Computed values

According to PBE, ordered Ge1.5Si1.5N4 (P-6, #174) has a frequency of the lowest Γ-point optical mode (negative values denote imaginary frequencies) of 136.6 cm^-1, an average ε∞ of 4.689, a mean long-wavelength refractive index of 2.165 and an optical anisotropy Δn (ne − no) of 0.018.
At the r²SCAN level, S2ScTl (P63/mmc, #194) shows a frequency of the lowest Γ-point optical mode (negative values denote imaginary frequencies) of 33.32 cm^-1, an average ε∞ of 7.900 and a mean long-wavelength refractive index of 2.811.
At the PBEsol level, LiZnPS4 (I-4) (-1.5% biaxial strain in the (001) plane) shows a frequency of the lowest Γ-point optical mode (negative values denote imaginary frequencies) of 80.61 cm^-1, an average ε∞ of 5.076, a mean long-wavelength refractive index of 2.253 and an optical anisotropy Δn (ne − no) of 0.034.
According to PBE, PtSi (P213, #198) has a frequency of the lowest Γ-point optical mode (negative values denote imaginary frequencies) of 51.24 cm^-1.
According to SevenNet-l3i5 (machine-learned potential), Mo3N4Nb (Pm-3m, #221) has a frequency of the lowest Γ-point optical mode (negative values denote imaginary frequencies) of -277.6 cm^-1.
According to PBE+D3(BJ), epsilon-InSe (P-6m2) has a frequency of the lowest Γ-point optical mode (negative values denote imaginary frequencies) of 14.87 cm^-1.
According to rev-vdW-DF2, PbBrI (P3m1) (+1.6% biaxial strain in the (0001) plane) has a frequency of the lowest Γ-point optical mode (negative values denote imaginary frequencies) of 58.46 cm^-1.
At the r²SCAN level, ordered Cd0.25Zn0.75O (P3m1, #156) shows a frequency of the lowest Γ-point optical mode (negative values denote imaginary frequencies) of 43.62 cm^-1.
At the CHGNet 0.3.0 (machine-learned potential) level, Nb3Sb (Pm-3n) shows a frequency of the lowest Γ-point optical mode (negative values denote imaginary frequencies) of 72.69 cm^-1.
At the PBE level, ordered AlP0.75As0.25 (Cm, #8) (+2.4% (001) biaxial strain) shows a frequency of the lowest Γ-point optical mode (negative values denote imaginary frequencies) of 96.97 cm^-1, an average ε∞ of 8.603 and a mean long-wavelength refractive index of 2.933.
According to r2SCAN+rVV10, ordered HfS0.5Se1.5 (P3m1, #156) (-2% (0001) biaxial strain) has a frequency of the lowest Γ-point optical mode (negative values denote imaginary frequencies) of 21.73 cm^-1.
According to PET-OMAD-S+D3(BJ) (machine-learned potential), 4H-CSi ((0001) biaxial strain, ε∥ = +2.4%, ε⊥ = 0) has a frequency of the lowest Γ-point optical mode (negative values denote imaginary frequencies) of 186.4 cm^-1.
At the PET-MAD-S 1.6 (machine-learned potential) level, a sheet of SnZnTe2 (+1.5% biaxial strain in its plane) shows a frequency of the lowest Γ-point optical mode (negative values denote imaginary frequencies) of 26.17 cm^-1.
At the WC level, ordered InCl0.5Br0.5 (R-3m, #166) shows a frequency of the lowest Γ-point optical mode (negative values denote imaginary frequencies) of 45.63 cm^-1.
According to PBE, Si-III (+3% (001) biaxial strain) has a frequency of the lowest Γ-point optical mode (negative values denote imaginary frequencies) of 157.6 cm^-1.
At the r²SCAN level, Mg3Na2P2S (P4/mmm, #123) (-2.4% (001) biaxial strain) shows a frequency of the lowest Γ-point optical mode (negative values denote imaginary frequencies) of 82.80 cm^-1.